Computed values

Q: What does GGA-PBEsol give for NiCoFe2Be2Si2 (space group #115) (1 + 1 superlattice)?
A: The density of states within about 0.4 eV of the Fermi energy is 0.348 states/eV per atom.

Task: estimate the GGA-PBEsol result for FeNiB2 (space group Pmc21).
Answer: density of states within about 0.4 eV of the Fermi energy 0.414 states/eV per atom

Q: What does AM05 give for Nb2VTaN4 (space group #25) (1 + 1 superlattice)?
A: The density of states within about 0.4 eV of the Fermi energy is 0.139 states/eV per atom.

Task: estimate the GGA-PBEsol result for Mo2VTiN4 (space group #187) (2 + 2 superlattice).
Answer: density of states within about 0.4 eV of the Fermi energy 0.377 states/eV per atom